- V2Te3 [C2/m], sheet, 2 layers: BEEF-vdW electronic density of states near the Fermi level (within about 0.2 eV) 0.616 states/eV per atom
- orthorhombic Al5Zn2Ba [Immm, no. 71]: HSE06 electronic density of states near the Fermi level (within about 0.2 eV) 0.229 states/eV per atom
- tetragonal Zn2Pt2La (100) surface [I4/mmm, no. 139], 4.0 Å film: PBEsol (remark: doubtful) electronic density of states near the Fermi level (within about 0.2 eV) 0.446 states/eV per atom
- monoclinic IrTe5 (010) surface [C2/m, no. 12], 4.1 Å film: r2SCAN+SOC (remark: doubtful) electronic density of states near the Fermi level (within about 0.2 eV) 0.318 states/eV per atom
- SnInAu2, (11-20)-cut slab, about 8 Å thick (on the ordered crystal's own axes), with Bi for the outermost In: HSE06 electronic density of states near the Fermi level (within about 0.2 eV) 0.357 states/eV per atom
- Sr2Cu2CoO2Se2 [I4/mmm], (100) surface, 7.8 Å film: PBEsol electronic density of states near the Fermi level (within about 0.2 eV) 0.429 states/eV per atom, spin polarization around the Fermi energy -70.86 %, highest spin moment of any atom 2.098 μ_B
- trigonal Pd6La2B (0001) surface [P-3m1, no. 164], 21.2 Å film: HSE12s electronic density of states near the Fermi level (within about 0.2 eV) 0.301 states/eV per atom
- tetragonal In2SbTe (110) surface [P4/mmm, no. 123], 6.1 Å film: MS-B86bl electronic density of states near the Fermi level (within about 0.2 eV) 0.355 states/eV per atom